Q: What does r2SCAN ΔSCF on r2SCAN+rVV10 geometries give for a surface W atom (bonded to H and 10 W; level with the adsorbate-free surface's top heavy atom) beside intact adsorbed ZrCp(NMe2)3 on clean W(110) (at a coverage of 0.88/nm²) (remark: its lab check passed, but had no case like this; partly dissociated, with a bond stretched by over 18%)?
A: The W 4f7/2 BE (vs. EF, one-point calibration to experiment) is 31.14 eV, the W 4f7/2 core-level shift with respect to the substrate line is -0.25 eV, the initial-state component of the W 4f7/2 binding energy shift with respect to the substrate line is -0.10 eV and the core-hole screening contribution to the W 4f7/2 BE shift relative to the substrate signal is -0.15 eV.